Simulation summary

We ran rev-vdW-DF2 on a Fe cluster of 3 atoms on the Si(111) surface, each top Si site bearing a single CH3 (no reaction with the surface) (remark: the same calculation in r2SCAN+rVV10 missed its lab check; an atom lies within the surface; may include a change of the surface itself; the lowest form lies wholly beneath the top layer; the two forms lie at unlike depths, so it's no preference of shape; its magnetic state differs between methods; the flat form isn't level) and found that its energy of the heaped or upright form less the flat-lying form is 1.47 eV.
We ran r2SCAN+rVV10 on a cluster of 6 tin atoms on adsorbate-free CoSi2(111) whose surface is a Si-Co-Si trilayer (no reaction with the surface) (remark: this method missed its lab check; a larger cell may hold a lower, longer shape) and found that its energy of the heaped or upright form less the flat-lying form is 0.83 eV.
We ran RPBE on a 6-atom Sb cluster on the bare RuAl(110) surface (no reaction with the surface) (remark: the same calculation in r2SCAN+rVV10 missed its lab check) and found that its energy of the heaped or upright form less the flat-lying form is 2.26 eV.
When a 6-atom Nb cluster on bare TiN(111), ending in Ti (unreacted with the surface) is calculated with PBEsol (remark: the same calculation in r2SCAN+rVV10 missed its lab check; a larger cell may hold a lower, longer shape; the slab's magnetism may be an artefact), the energy of the heaped or upright form less the flat-lying form is 0.23 eV.
When a 6-atom titanium nucleus on the surface of monolayer MoSe2 (no reaction with the surface) is calculated with rev-vdW-DF2 (remark: the same calculation in r2SCAN+rVV10 missed its lab check; rests on an intact structure that is metastable against reacting with the surface), the energy of the heaped or upright form less the flat-lying form is -1.27 eV.
When Zn ad-cluster of 6 atoms on a freestanding MoS2 sheet one layer thick, lacking one in 16 of its top S atoms (no reaction with the surface) is calculated with HSE06+D3(BJ)//r2SCAN+rVV10 (remark: the same calculation in r2SCAN+rVV10 missed its lab check; only one of the forms has an atom in the vacancy; a larger cell may hold a lower, longer shape), the energy of the heaped or upright form less the flat-lying form is -1.20 eV.
We ran rev-vdW-DF2 on a 5-atom Re cluster on the bare MgO(100) surface (no reaction with the surface) (remark: the same calculation in r2SCAN+rVV10 missed its lab check; the flat form isn't level) and found that its energy of the heaped or upright form less the flat-lying form is -0.87 eV.
When a supported Rh_5 cluster on bare m-WO3(001) (no reaction with the surface) is calculated with r2SCAN+rVV10 (remark: this method missed its lab check; may include a change of the surface itself; the program warned about an electronic state; the flat form isn't level), the energy of the heaped or upright form less the flat-lying form is -1.50 eV.
We ran r2SCAN+rVV10 on a 4-atom Nb cluster on bare β-Si3N4(0001) (unreacted with the surface) (remark: this method missed its lab check; an atom lies within the surface; the surface is metastable, as it has a lower form) and found that its energy of the heaped or upright form less the flat-lying form is -0.32 eV.
When a 4-atom Mg cluster on monolayer 1T-PtSe2 (unreacted with the surface) is calculated with r2SCAN+rVV10 (remark: this method missed its lab check; rests on an intact structure that is metastable against reacting with the surface; the flat form isn't level), the energy of the heaped or upright form less the flat-lying form is 0.18 eV.
We ran r2SCAN+rVV10 on Nb_6 supported on non-terminated Ge(100) with a p(2×2) buckled-dimer structure (no reaction with the surface) (remark: this method missed its lab check; an atom lies within the surface; may include a change of the surface itself; a larger cell may hold a lower, longer shape; rests on an intact structure that is metastable against reacting with the surface; the flat form isn't level) and found that its energy of the heaped or upright form less the flat-lying form is -0.91 eV.
We ran PBEsol on a 6-atom Sn cluster on monolayer h-BN (unreacted with the surface) (remark: the same calculation in r2SCAN+rVV10 missed its lab check) and found that its energy of the heaped or upright form less the flat-lying form is -1.61 eV.
When a supported Bi_5 cluster on 1L SnS2 (1T polytype) (no reaction with the surface) is calculated with PBEsol (remark: the same calculation in r2SCAN+rVV10 missed its lab check), the energy of the heaped or upright form less the flat-lying form is -1.52 eV.
We ran r2SCAN+rVV10 on a 4-atom Ti cluster on bare monoclinic HfO2(-111) (unreacted with the surface) (remark: this method missed its lab check) and found that its energy of the heaped or upright form less the flat-lying form is 0.51 eV.
We ran r2SCAN+rVV10 on a 5-atom Bi cluster on bare TaC(100) (unreacted with the surface) (remark: this method missed its lab check) and found that its energy of the heaped or upright form less the flat-lying form is 0.03 eV.
When a 4-atom Fe cluster on Cu(111) (unreacted with the surface) is calculated with RPBE (remark: the same calculation in r2SCAN+rVV10 missed its lab check), the energy of the heaped or upright form less the flat-lying form is 0.32 eV.
When a supported Sb_2 cluster on 1L HfS2 (1T polytype) (no reaction with the surface) is calculated with PBEsol (remark: the same calculation in r2SCAN+rVV10 missed its lab check), the energy of the heaped or upright form less the flat-lying form is 0.12 eV.
When a 4-atom W cluster on graphene (unreacted with the surface) is calculated with r2SCAN+rVV10 (remark: this method missed its lab check), the energy of the heaped or upright form less the flat-lying form is -1.12 eV.
We ran PBEsol on a 5-atom bismuth nucleus on the surface of monolayer MoTe2 (no reaction with the surface) (remark: the same calculation in r2SCAN+rVV10 missed its lab check) and found that its energy of the heaped or upright form less the flat-lying form is -1.06 eV.
We ran HSE06+D3(BJ)//r2SCAN+rVV10 on Nb_2 cluster on α-cristobalite SiO2(101) with 4.9 single silanols per nm² (no reaction with the surface) (remark: the same calculation in r2SCAN+rVV10 missed its lab check; rests on an intact structure that is metastable against reacting with the surface) and found that its energy of the heaped or upright form less the flat-lying form is 0.15 eV.
We ran PBEsol on Nb_5 cluster adsorbed on Ag(111) (no reaction with the surface) (remark: the same calculation in r2SCAN+rVV10 missed its lab check) and found that its energy of the heaped or upright form less the flat-lying form is 0.02 eV.
When a 3-atom Mg cluster on the bare NiAl(110) surface (no reaction with the surface) is calculated with RPBE (remark: the same calculation in r2SCAN+rVV10 missed its lab check), the energy of the heaped or upright form less the flat-lying form is 0.76 eV.
When Nb_5 cluster adsorbed on Pt(111) (no reaction with the surface) is calculated with r2SCAN+rVV10 (remark: this method missed its lab check; the program warned about an electronic state), the energy of the heaped or upright form less the flat-lying form is 1.07 eV.